DFT results

| Compound | Case | Method | Remark | Result |
|---|---|---|---|---|
| amorphous Si2N2O with NH2, OH and NH surface densities of 1.7, 3.4 and 3.4 nm⁻², respectively | etch step (*O)Si(OH)3 + H2O(g) + H2O(g) → *OH + H2O(g) + Si(OH)4(g) (H2O breaking the last Si-O back bond, with a second H2O as the proton's relay; once the site has reacted with 2 H2O), scission of the 1.62 Å bond at the Si with starting Si-O bonds of 1.62, 1.62, 1.63 and 1.63 Å, in-plane cell area 1.18 nm² | r2SCAN+rVV10 | its edge-sharing tetrahedra may be unusually reactive; one patch of a glass that a learned potential made; one site of one small amorphous model; the surface is metastable, as it has a lower form | ΔE_ZPE (separated reactants → separated products) 0.01 eV |
| otherwise clean GaN(10-10) | reaction Al(CH3)2* + H* → AlCH3* + CH4(g) (elimination from an adsorbed fragment; the group's CH3 leaves with the other site's H) at two bonded surface atoms (Ga-H and N-Al(CH3)2), 1.32 nm² cell | r2SCAN+rVV10 | the initial surface has a lower form; the surface rearranged as it relaxed | zero-point correction to ΔE_rxn, to the separated products 0.04 eV |
| slab of Ge(111) whose top-layer atoms are each capped with one H | etch step (*Ge)SiH2(OH) → *GeH + SiH(OH)(g) (SiH(OH) leaving), supercell cross-section 1.25 nm² | r2SCAN+rVV10 | - | ZPVE correction to the reaction energy with the products desorbed and separated -0.10 eV |
| a-HfO2 with an areal fluorine density of 6.7×10¹⁴ cm⁻² | etch step *HfF4 + HCl(g) → *HfF4-Cl + H (on 1 O), where Cl is shared with Hf (HCl splitting its H-Cl bond), initial bond lengths at one Hf site: Hf–O 1.96, 2.03, 2.03 Å, Hf–F 2.16, 2.18, 2.25, 2.43 Å, cell area 1.19 nm² | r2SCAN+rVV10 | one patch of a glass that a learned potential made; one site of one small amorphous model; other bonds change too; the product isn't quite the equation's; the surface is metastable, as it has a lower form | difference in zero-point vibrational energy between the product and the separated reactants 0.17 eV |